Calculated properties

- amorphous In-Ga-Zn-O (In:Ga:Zn = 1:2:1), O atom (bonded to 1 In, 1 Ga and 1 Zn; 2.84 Å from the defect) at an O vacancy holding two H (charge 0; as two H on metals; the missing O was bonded to 3 In; nearest metals In at 2.1 Å, In at 2.1 Å, In at 2.1 Å, Ga at 3.2 Å and Zn at 3.7 Å): r2SCAN meta-GGA (remark: not checked against measurements; a learned potential made the glass; with the core hole its sign may differ) O 1s BE shift (initial state only) vs. mean O BE of the defect-free film -0.49 eV, initial-state ΔBE(O 1s) vs. the same atom without the defect -0.10 eV
- amorphous form of InGaZnO4, In atom (neighbours O at 2.15, 2.15, 2.28, 2.28 and 2.43 Å; nearest metal Zn at 2.98 Å; 1.89 Å from the defect) with the most spin in its sphere at an O vacancy (charge +1; the missing O was bonded to 1 In, 1 Ga and 1 Zn; nearest metals In at 1.9 Å, Zn at 2.1 Å, Ga at 2.3 Å, In at 3.0 Å and In at 3.4 Å): HSE06 on r2SCAN geometries (remark: a learned potential made the glass; it may ionize in a larger cell; this form is never the stable one in HSE06) s-orbital spin population in the atom's PAW sphere 0.133 electrons, α minus β p-electron population in the atom's PAW sphere 0.045 electrons, d contribution to the atomic spin moment inside the PAW sphere 0.004 electrons
- the reaction CCN* → C2* + N* on Si-terminated Mo3Si(110): optB88-vdW//rev-vdW-DF2 (remark: the same calculation in rev-vdW-DF2 missed its lab check) activation energy from the adsorbed reactant 1.06 eV
- amorphous HfO2 network, reaction Hf-O + HCl → Hf-Cl + H-O of one molecule with one Hf-O bond, at one 2.12 Å bond picked as typical, with the attacked Hf bonded to 7 O, and the leaving O to 4 Hf at angles of 97°, 103° and 104° to the bond, in the product: r2SCAN+rVV10 (remark: a learned potential made the glass; other bonds change too; the molecule falls apart with no barrier; the attacked bond doesn't fully break) Bader charge on Hf at the site of attack 2.60 e, Bader charge on the leaving O atom -1.33 e, Bader charge of the chlorine from the molecule -0.70 e, Bader charge on the transferred H atom 0.64 e
- amorphous In-Ga-Zn-O (In:Ga:Zn = 3:1:2), O atom (bonded to 2 In and 1 Ga; 3.08 Å from the defect) at an O vacancy (charge +2; the missing O was bonded to 4 In; nearest metals In at 2.0 Å, In at 2.3 Å, In at 2.4 Å, In at 2.4 Å and Ga at 3.3 Å): HSE06 on r2SCAN geometries (remark: such values missed their lab check; a learned potential made the glass; includes a lasting rearrangement of the glass) ¹⁷O quadrupolar coupling constant C_Q 4.93 MHz
- Si(100)-(2×1), with one F on each dimer atom, etch step (*O)(*Si)(*SiF)SiF + HF(g) → (*Si)(*SiF)SiF2···*OH (HF adding across the Si-O back bond; O inserted in one of its back bonds), 1.18 nm² cell: r2SCAN+rVV10 outward dipole moment of the cell at the TS relative to the unreacted surface -0.04 e Å, Hirshfeld partial charge on the reacting silicon in the transition state 0.33 e, Hirshfeld partial charge on the reacting oxygen in the transition state -0.21 e, Hirshfeld partial charge on the reacting fluorine in the transition state -0.17 e, Hirshfeld partial charge on the reacting hydrogen in the transition state 0.12 e, change in outward dipole moment per cell from the initial surface to the adsorbed products 0.03 e Å
- palladium [Fm-3m, #225], S hopping between interstitial positions, S2 pressure of 1 bar, dilute limit assumed, compound phases excluded: r2SCAN + harmonic transition-state theory (remark: not checked against measurements; run without spin, though r2SCAN would give the crystal moments; beyond the dilute limit, so only a formal value) log₁₀ of the permeability Φ (atoms m⁻¹ s⁻¹) at 100 °C 8.6, log₁₀ of the permeability Φ (atoms m⁻¹ s⁻¹) at 400 °C 12.5
- bare Ru(0001), reaction Me* + H* → CH4 (ligand's removal by adsorbed hydrogen; following CH4 → Me* + H*), 1.01 nm² cell: transition-state theory on rev-vdW-DF2//r2SCAN+rVV10 (remark: not checked against measurements) lg(k/s⁻¹) at 100 °C -0.8, lg(k/s⁻¹) at 200 °C 2.5, lg(k/s⁻¹) at 300 °C 4.6, lg(k/s⁻¹) at 400 °C 6.1